Computed values

PBE predicts that orthorhombic chromium(III) vanadate (remark: not the ground state; doubtful) has a mh* (harmonic average over directions) of 1.928 m_e.
LDA gives AlGaInP3 [P3m1] a mh* (harmonic average over directions) of 0.262 m_e.
PBE+D3 predicts that β-quartz silicon(IV) oxide (-0.8% equibiaxial strain in (0001)) (remark: doubtful) has a mh* (harmonic average over directions) of 2.762 m_e.
PBEsol predicts that a sheet of PbSnI6 (+1.2% biaxial strain in its plane) has a mh* (harmonic average over directions) of 1.393 m_e, a strain energy per atom of 0.623 meV atom⁻¹ and an average in-plane stress σ2D (+ tensile, − compressive) of 0.137 N/m.
PBEsol predicts that ordered ZnS0.2Se0.6Te0.2 [Imm2] has a mh* (harmonic average over directions) of 0.244 m_e.
PBEsol+D3 gives In2SrBaO5 [Cc] (remark: doubtful) a mh* (harmonic average over directions) of 0.793 m_e.
PBEsol gives K2SnBr6 (potassium hexabromostannate(IV)) [P2_1/c] (-1.5% biaxial strain parallel to (001), zero out-of-plane strain) (remark: doubtful) a mh* (harmonic average over directions) of 2.627 m_e.
rev-vdW-DF2 gives Si2O3H2 [R-3] (remark: doubtful) a mh* (harmonic average over directions) of 6.651 m_e.